compound	space group	functional	mean electron mass [m_e]
hexahydroborite (Ca[B(OH)₄]₂·2H₂O)	-	r²SCAN+rVV10	0.56
BiMnO₃ (bismuth manganite)	C2/c, no. 15	r²SCAN+U	1.20
Cs₂NaHoI₆ (cesium sodium holmium iodide)	I4/m, no. 87	r²SCAN+rVV10	1.60
PbClF (lead chlorofluoride)	Pnma, no. 62	r²SCAN	0.70